HSE run on MgNb2O6 [P4_2/mnm], (001) face, outermost layer half a plane of MgO2, subsurface NbO2, from the bulk band edges finished: ionization potential (IP) = 6.62 eV
r²SCAN run on B2 CoAl [Pm-3m], dilute As impurity (remark: it replaces Al) finished: dissolution energy at saturation = 1.02 eV, misfit volume ΔV = 1.2 Å³ per solute atom
HSE run on MgSb4Te7 [P-3m1], (0001) face, outermost layer Te, subsurface Sb, Te and Sb, from the bulk band edges finished: ionization potential (IP) = 4.72 eV
r²SCAN run on Ce3In [Pm-3m], dilute Sr impurity (remark: it replaces Ce) finished: dissolution energy at saturation = 0.77 eV, misfit volume ΔV = 15.0 Å³ per solute atom, magnetic moment m of the solute = 0.1 μB